First-principles data

Compound, Space group, System, Method, Remark, Result
magnesium sulfide, P6₃mc, biaxially strained by +3% in the (0001) plane, DFT-PBEsol, -, harmonic average of the effective mass of holes over crystal directions 0.646 mₑ; total energy per atom referenced to zero strain 12.09 meV/atom; average in-plane stress (tensile positive) 2.808 GPa
ScLaSi₂O₇, C2, -, DFT (LDA), doubtful, harmonic average of the effective mass of holes over crystal directions 1.944 mₑ
Pb₂HgSTe₂, P3m1, -, DFT-PBEsol, -, harmonic average of the effective mass of holes over crystal directions 0.175 mₑ
Mg₄CBr₄, I4/mmm, under 6 GPa, PBE+D3, doubtful, harmonic average of the effective mass of holes over crystal directions 0.473 mₑ
ordered PbTi₀.₅Zr₀.₅O₃, Fm3̄m, -, DFT-r2SCAN, -, harmonic average of the effective mass of holes over crystal directions 0.475 mₑ
NaScSn₂O₆, I4̄2m, -, PW91, -, harmonic average of the effective mass of holes over crystal directions 1.008 mₑ
Hf₂ZrGeO₈, Cmmm, -, LAK, -, harmonic average of the effective mass of holes over crystal directions 2.048 mₑ
Al6PAs3Sb2, P3m1, -, DFT (LDA), -, harmonic average of the effective mass of holes over crystal directions 0.253 mₑ
ordered Na₀.₅Li₀.₅S, P3m1, -, TPSS, doubtful, harmonic average of the effective mass of holes over crystal directions 0.943 mₑ
CdTeMoO₆, P4̄2₁m, biaxially strained by -3% in the (001) plane, rev-vdW-DF2, doubtful, harmonic average of the effective mass of holes over crystal directions 1.823 mₑ
SnGeS2, Pmn21, -, rev-vdW-DF2, -, harmonic average of the effective mass of holes over crystal directions 0.319 mₑ
cassiterite (tin dioxide), -, "ε_biax = +1.5% in the (001) plane, all other strains zero", DFT-PBEsol, -, harmonic average of the effective mass of holes over crystal directions 1.501 mₑ